Calculated properties

At the DFT (PBEsol) level, Nb10AgAu (space group C2/m, no. 12) shows a mean distance from the Nb site to its 14 nearest neighbours of 3.017 Å.